## orthorhombic BaSiN2 (space group #64), absolute temperature 600 K
r2SCAN meta-GGA results
a-axis lattice thermal conductivity of a single 100 nm grain: 4.6 W/m-K
κL along b in a single 100 nm grain: 1.4 W/m-K
intragrain lattice thermal conductivity along c for a grain size of 100 nm: 4.3 W/m-K

## ZnAl4As4Se (space group R3m)
r2SCAN meta-GGA results
vibrational free energy F_vib at T = 50 K: 41 meV per atom
vibrational free energy F_vib at T = 100 K: 38 meV per atom
vibrational free energy F_vib at T = 200 K: 23 meV per atom
vibrational free energy F_vib at T = 298 K: -2 meV per atom
vibrational free energy F_vib at T = 600 K: -120 meV per atom
vibrational free energy F_vib at T = 1000 K: -334 meV per atom

## hexagonal TaZn2 (space group #194), Ta 4f7/2
HSE06 hybrid DFT results
binding energy below the Fermi energy: 21.81 eV

## monoclinic BaTa2N4 (space group #9)
r2SCAN meta-GGA results
remark: signs depend on the cell's orientation
second-harmonic generation coefficient d11: 11.8 pm/V
second-harmonic generation coefficient d32: 7.65 pm/V
second-harmonic generation coefficient d13: -6.62 pm/V
second-harmonic generation coefficient d33: -6.13 pm/V
second-harmonic generation coefficient d12: -0.45 pm/V
second-harmonic generation coefficient d31: -0.39 pm/V